| Formula | Space group | Functional | Remark | Result |
|---|---|---|---|---|
| BiZrNbO6 | P-31c | r²SCAN | - | electrons per atom (filled shells, Nb 4d) 2.5; band centre from the valence band top (filled shells, Nb 4d) -4.62 eV; electrons per atom (filled shells, O 2p) 4.9; band centre from the valence band top (filled shells, O 2p) -3.23 eV |
| SrPd2SbAs | I4/mmm | r²SCAN | metallic, and in good metals electrons carry most of the heat | bulk over shear modulus 2.80; longitudinal sound speed 4.12 km/s; transverse sound speed 2.03 km/s; mean sound speed 2.28 km/s; Debye temperature 242 K; minimum lattice thermal conductivity 0.58 W/(m K) |
| Cu1 Mn1 Se1 Te2 Tl1 | No. 11 | r2SCAN+rVV10 | - | nearest neighbours (Mn–Se) 2.52 Å; nearest neighbours (Cu–Cu) 2.59 Å; nearest neighbours (Cu–Te) 2.59 Å; nearest neighbours (Tl–Se) 3.16 Å |
| C2H3O3PPb | No. 148 | r2SCAN+rVV10 | - | bulk modulus 20 GPa |